DFT results

formula & case & functional & remark & result \\
\hline
pristine (111) facet of Al & ordered monolayer of the carboxylic acid C19H38O2 (R-COOH → RCOO* + ½ H2, R = octadecyl) & r2SCAN+rVV10 on rev-vdW-DF2 geometries & not checked against measurements; a thicker slab binds a little more weakly; a small difference, which magnifies errors & differential reaction energy per molecule from 3.63 to 4.15 molecules/nm² (negative = favorable) -3.9 eV; differential reaction energy per molecule from 4.15 to 4.84 molecules/nm² (negative = favorable) -2.9 eV \\
unmodified MgO (100) surface & ordered monolayer of the amine C12H27N (R-NH2 → RNH2*, R = dodecyl) & r2SCAN+rVV10 on rev-vdW-DF2 geometries & not checked against measurements; a small difference, which magnifies errors & differential reaction energy per molecule from 3.25 to 3.79 molecules/nm² (negative = favorable) -1.9 eV; differential reaction energy per molecule from 3.79 to 4.55 molecules/nm² (negative = favorable) -1.7 eV \\
bare RuAl(110) & ordered monolayer of the carboxylic acid C12H25NO2 (R-COOH → RCOO* + ½ H2, R = 11-aminoundecyl) & r2SCAN+rVV10 on rev-vdW-DF2 geometries & not checked against measurements; r2SCAN+rVV10's magnetism here may be an artefact; a small difference, which magnifies errors & differential reaction energy per molecule from 3.19 to 3.99 molecules/nm² (negative = favorable) -2.6 eV; differential reaction energy per molecule from 3.99 to 5.32 molecules/nm² (negative = favorable) -2.7 eV \\
bare rutile TiO2(110) & ordered monolayer of the thiol C2H6S (R-SH → RS* + H*, R = ethyl, H* on a surface anion) & rev-vdW-DF2 & not checked against measurements; sensitive to the slab's thickness; a small difference, which magnifies errors; at one density or more, protons moved, so the layer isn't quite the equation's product & differential reaction energy per molecule from 2.61 to 3.49 molecules/nm² (negative = favorable) -0.9 eV \\
bare W(110) & ordered monolayer of the phosphonic acid C11H23O3P (R-PO(OH)2 → RPO3H* + ½ H2, R = undec-10-enyl) & rev-vdW-DF2 & not checked against measurements; a small difference, which magnifies errors & differential reaction energy per molecule from 3.54 to 4.04 molecules/nm² (negative = favorable) -3.8 eV; differential reaction energy per molecule from 4.04 to 4.72 molecules/nm² (negative = favorable) -4.7 eV \\
pristine (111) facet of Ir & ordered monolayer of the thiol C6H5F9S (R-SH → RS* + ½ H2, R = 1H,1H,2H,2H-perfluorohexyl) & rev-vdW-DF2 & not checked against measurements; a thicker slab probably binds a little more strongly; a small difference, which magnifies errors & differential reaction energy per molecule from 2.24 to 2.62 molecules/nm² (negative = favorable) -2.6 eV; differential reaction energy per molecule from 2.62 to 3.14 molecules/nm² (negative = favorable) -1.8 eV \\
Si(110), with one H on each top Si atom & ordered monolayer of the alkene C8H8 (Si-H* + R-CH=CH2 → Si-CH2CH2R*, R = phenyl) & BEEF-vdW on rev-vdW-DF2 geometries & not checked against measurements; a small difference, which magnifies errors & differential reaction energy per molecule from 3.19 to 4.79 molecules/nm² (negative = favorable) -0.9 eV \\
pristine (0001) face of the α polymorph of Al$_2$O$_3$ & ordered monolayer of the carboxylic acid C8H8O2 (R-COOH → RCOO* + H*, R = benzyl, H* on a surface anion) & r2SCAN+rVV10 on rev-vdW-DF2 geometries & not checked against measurements; a small difference, which magnifies errors & differential reaction energy per molecule from 2.56 to 3.41 molecules/nm² (negative = favorable) -2.2 eV \\
bare CoSi2(111), ending in a Si-Co-Si trilayer & ordered monolayer of the amine C4H11N (R-NH2 → RNH2*, R = butyl) & BEEF-vdW on rev-vdW-DF2 geometries & not checked against measurements; a small difference, which magnifies errors; at one density or more, not every molecule is bonded to the surface & differential reaction energy per molecule from 3.28 to 4.10 molecules/nm² (negative = favorable) -0.5 eV; differential reaction energy per molecule from 4.10 to 5.47 molecules/nm² (negative = favorable) 0.7 eV \\
unmodified TiN (100) surface & ordered monolayer of the phosphonic acid C12H24F3O3P (R-PO(OH)2 → RPO3H* + ½ H2, R = 12,12,12-trifluorododecyl) & optB88-vdW on rev-vdW-DF2 geometries & not checked against measurements; a small difference, which magnifies errors & differential reaction energy per molecule from 3.20 to 3.74 molecules/nm² (negative = favorable) -4.7 eV; differential reaction energy per molecule from 3.74 to 4.48 molecules/nm² (negative = favorable) -5.1 eV \\
diamond(111) with complete H termination of the top C atoms, one H each & ordered monolayer of the alkene C10H20 (C-H* + R-CH=CH2 → C-CH2CH2R*, R = octyl) & rev-vdW-DF2 & not checked against measurements; a small difference, which magnifies errors & differential reaction energy per molecule from 3.65 to 4.56 molecules/nm² (negative = favorable) -1.4 eV; differential reaction energy per molecule from 4.56 to 5.21 molecules/nm² (negative = favorable) -0.8 eV \\
bare tetragonal W2N(001), of the β-Mo2N type & ordered monolayer of the amine C12H27N (R-NH2 → RNH2*, R = dodecyl) & BEEF-vdW on rev-vdW-DF2 geometries & not checked against measurements; the uncoated surface has a lower, rebuilt form; a small difference, which magnifies errors & differential reaction energy per molecule from 3.64 to 5.46 molecules/nm² (negative = favorable) -1.0 eV \\